Computed values

[r²SCAN+rVV10] P-4m2 Ga2AsP(100) [zincblende (110)] on F-43m GaP(110) (remark: not checked against measurements): valence offset (film less substrate) = 0.33 eV, conduction offset (film less substrate) = -0.06 eV
[r²SCAN+rVV10] I4/mcm Zr2Ni(110) on P212121 GeF2(101): shortest distance across = 2.12 Å, interface dipole = -0.88 eV
[r²SCAN+rVV10] F-43m GaN(110)/F-43m YNiSb(110): work of separation = 1.98 J/m², shortest distance across = 2.06 Å, interface dipole = 0.86 eV
[HSE06 hybrid DFT] Pd in place of Co at the interface of CoSi2(001) on Si0.5Ge0.5(001), 1.62×10¹⁴ per cm² (remark: an idealized interface; the same calculation in r2SCAN failed its lab check): shift of the electron barrier (doped less clean) = -0.16 eV
[r²SCAN+rVV10] Pa-3 PdAs2(111)/R-3c Al2O3(0001) (remark: this method failed a lab check: work of separation): work of separation = 0.89 J/m²
[r²SCAN with HSE06 band edges] Cd3Rh in contact with a-ZrO2 (remark: a learned potential made the glass; doubtful): hole barrier = 4.036 eV
[r2SCAN meta-GGA] Sn in contact with diamond(111): interface energy = 3.53 J/m²
[r2SCAN meta-GGA] Ti3Rh5 in contact with AlGaN2(10-10): interface energy = 0.78 J/m²
[HSE06 + SOC] Si0.21875Ge0.78125/Si0.34375Ge0.65625 on Si0.75Ge0.25(110): electron barrier from the first layer into the second = -0.034 eV, hole barrier from the first layer into the second = 0.131 eV, calculated first layer's gap = 0.631 eV, calculated second layer's gap = 0.728 eV
[r²SCAN+rVV10] Fd-3m ZrMo2(110)/Pnma Ca2Si(011) (remark: this method failed a lab check: work of separation): work of separation = 2.50 J/m²
[r²SCAN with hybrid band edges] film of a-Al0.7Y0.3O1.5 on 4H-SiC (remark: a learned potential made the glass): hole barrier = 2.535 eV
[r²SCAN+rVV10] P2_12_12_1 BeO2H2(101)/R-3c FeBO3(0001): work of separation = 1.10 J/m², shortest distance across = 1.75 Å, interface dipole = -0.20 eV